Q: What does r2SCAN+rVV10 give for K2BaCd2Te4 [C2/m, monoclinic]?
A: The heat of formation is -1.14 eV/atom.

Q: What does r2SCAN+rVV10 give for CsLi2Cd2Cl7 [I4/mmm, tetragonal]?
A: The absolute value of the nuclear quadrupole coupling constant of lithium is 0.038 MHz, the max. NQR freq. (Li) is 0.019 MHz, the Vzz(Cd) is -2.69 ×10²¹ V/m² and the EFG asymmetry parameter η at the Cd site is 0.00.

Q: What does r2SCAN give for SrCuH3 [Cmc21, orthorhombic]?
A: The E(VB) − E(VB−1) is 0.30 eV.

Task: estimate the r2SCAN result for Ti2NbFe [P4/mmm].
Answer: saturation magnetization 0.052 T and spin polarization at EF 13 %

Q: What does r2SCAN give for ScInS2 [R3m, rhombohedral]?
A: The absolute value of the nuclear quadrupole coupling constant of indium is 62.1 MHz and the max. NQR freq. (In) is 10.4 MHz.

Q: What does r2SCAN+U give for BiMnO(PO4) [P-1, triclinic]?
A: The single-crystal elastic constant C44 is 40.7 GPa, the single-crystal elastic constant C55 is 38.5 GPa, the single-crystal elastic constant C66 is 33.9 GPa, the single-crystal elastic constant C14 is 5.3 GPa, the single-crystal elastic constant C15 is -3.3 GPa and the single-crystal elastic constant C16 is 14.2 GPa.

Q: What does r2SCAN give for Y6CoCu5 [Immm, orthorhombic]?
A: The avg. Bader vol. (Y) is 16.6 Å3, the avg. Bader vol. (Co) is 24.7 Å3 and the avg. Bader vol. (Cu) is 24.6 Å3.

Task: estimate the r2SCAN shifted to the HSE06 gap result for wurtz-stannite Cu2CdSiS4.
Answer: refractive index na at 589 nm 2.61, nb(589 nm) 2.63 and refractive index n in the crystallographic c direction at λ = 589 nm 2.68